Computed values

Pd5ZnSe [P4/mmm] by r²SCAN → bandwidth of hyperbolic dispersion 0.00 eV, C* 3, CIELAB lightness 83, a* value 1, CIELAB yellow-blue coordinate b* 3, minimum plasma energy over polarizations 2.60 eV
RbCo2As2 [I4/mmm, tetragonal] by r²SCAN → bandwidth of hyperbolic dispersion 0.05 eV, C* 12, CIELAB lightness 68, a* value 12, CIELAB yellow-blue coordinate b* 2, minimum plasma energy over polarizations 1.37 eV
LiMgAgSn [F-43m] by r²SCAN → bandwidth of hyperbolic dispersion 0.00 eV, C* 9, CIELAB lightness 84, a* value -1, CIELAB yellow-blue coordinate b* -9, minimum plasma energy over polarizations 4.37 eV
YPd2In [P63/mmc, hexagonal] by r²SCAN → bandwidth of hyperbolic dispersion 0.00 eV, C* 18, CIELAB lightness 72, a* value 9, CIELAB yellow-blue coordinate b* 15, minimum plasma energy over polarizations 3.67 eV
antiperovskite Y3InC by r²SCAN → bandwidth of hyperbolic dispersion 0.00 eV, C* 9, CIELAB lightness 72, a* value 4, CIELAB yellow-blue coordinate b* -8, solar-weighted absorptance of a planar surface 55 %
NbAs [I41md, tetragonal] by r²SCAN → bandwidth of hyperbolic dispersion 0.00 eV, C* 3, CIELAB lightness 75, a* value 2, CIELAB yellow-blue coordinate b* 3, solar-weighted absorptance of a planar surface 49 %
monoclinic Nb6C5 [C2/m] by r²SCAN → bandwidth of hyperbolic dispersion 0.00 eV, C* 6, CIELAB lightness 81, a* value 0.00, CIELAB yellow-blue coordinate b* 6, minimum plasma energy over polarizations 3.37 eV
Zr2InN [P63/mmc, hexagonal] by r²SCAN+rVV10 → bandwidth of hyperbolic dispersion 0.00 eV, C* 3, CIELAB lightness 79, a* value -3, CIELAB yellow-blue coordinate b* 1, minimum plasma energy over polarizations 3.62 eV
BaSb3 [C2/m, monoclinic] by r²SCAN+rVV10 → bandwidth of hyperbolic dispersion 0.02 eV, C* 2, CIELAB lightness 74, a* value 0.00, CIELAB yellow-blue coordinate b* -2, minimum plasma energy over polarizations 0.99 eV
LiMgPtSb [F-43m, cubic] by r²SCAN → bandwidth of hyperbolic dispersion 0.00 eV, C* 1, CIELAB lightness 72, a* value 0.00, CIELAB yellow-blue coordinate b* -1, minimum plasma energy over polarizations 2.50 eV
Ti6Cu8Be15 [Fm-3m, cubic] by r²SCAN → bandwidth of hyperbolic dispersion 0.00 eV, C* 3, CIELAB lightness 80, a* value 2, CIELAB yellow-blue coordinate b* 2, minimum plasma energy over polarizations 3.09 eV
Hf2SnC MAX phase by r²SCAN+rVV10 → bandwidth of hyperbolic dispersion 0.00 eV, C* 2, CIELAB lightness 74, a* value 1, CIELAB yellow-blue coordinate b* -2, minimum plasma energy over polarizations 3.99 eV
BaLuTe2 [R-3m, rhombohedral] by r²SCAN+rVV10 → bandwidth of hyperbolic dispersion 0.00 eV, C* 24, CIELAB lightness 38, a* value 7, CIELAB yellow-blue coordinate b* -23, minimum plasma energy over polarizations 3.71 eV
TaP [I41md, tetragonal] by r²SCAN → bandwidth of hyperbolic dispersion 0.00 eV, C* 1, CIELAB lightness 74, a* value 0.00, CIELAB yellow-blue coordinate b* 1, solar-weighted absorptance of a planar surface 50 %
HfNiP [Pnma, orthorhombic] by r²SCAN → bandwidth of hyperbolic dispersion 0.00 eV, C* 5, CIELAB lightness 75, a* value 2, CIELAB yellow-blue coordinate b* 5, minimum plasma energy over polarizations 2.35 eV
Na4In2H [Cmmm] by r²SCAN+rVV10 → bandwidth of hyperbolic dispersion 0.37 eV, C* 10, CIELAB lightness 67, a* value 1, CIELAB yellow-blue coordinate b* -10, minimum plasma energy over polarizations 0.90 eV
NbRu3C [Pm-3m, cubic] by r²SCAN → bandwidth of hyperbolic dispersion 0.00 eV, C* 4, CIELAB lightness 83, a* value -1, CIELAB yellow-blue coordinate b* -4, minimum plasma energy over polarizations 4.28 eV
Lu2C2Te [C2/m] by r²SCAN+rVV10 → bandwidth of hyperbolic dispersion 1.00 eV, C* 12, CIELAB lightness 61, a* value 5, CIELAB yellow-blue coordinate b* 11, minimum plasma energy over polarizations 2.26 eV
ThHg6 [P4/mmm, tetragonal] by r²SCAN → bandwidth of hyperbolic dispersion 0.00 eV, C* 8, CIELAB lightness 79, a* value 5, CIELAB yellow-blue coordinate b* 6, minimum plasma energy over polarizations 4.77 eV
Mg2CuAl3 [R-3m, rhombohedral] by r²SCAN → bandwidth of hyperbolic dispersion 0.00 eV, C* 2, CIELAB lightness 90, a* value 0.00, CIELAB yellow-blue coordinate b* -2, minimum plasma energy over polarizations 5.58 eV
YPdGa [Pnma, orthorhombic] by r²SCAN → bandwidth of hyperbolic dispersion 0.00 eV, C* 13, CIELAB lightness 77, a* value 5, CIELAB yellow-blue coordinate b* 12, minimum plasma energy over polarizations 3.07 eV
Zr2Sb [I4/mmm, tetragonal] by r²SCAN → bandwidth of hyperbolic dispersion 0.00 eV, C* 8, CIELAB lightness 75, a* value 2, CIELAB yellow-blue coordinate b* 8, minimum plasma energy over polarizations 2.54 eV
Nb3Te [Pm-3n] by r²SCAN+rVV10 → bandwidth of hyperbolic dispersion 0.00 eV, C* 5, CIELAB lightness 83, a* value -2, CIELAB yellow-blue coordinate b* 5, minimum plasma energy over polarizations 4.62 eV
Li3Ge [R-3m, rhombohedral] by r²SCAN → bandwidth of hyperbolic dispersion 0.00 eV, C* 10, CIELAB lightness 62, a* value 0.00, CIELAB yellow-blue coordinate b* -10, minimum plasma energy over polarizations 4.52 eV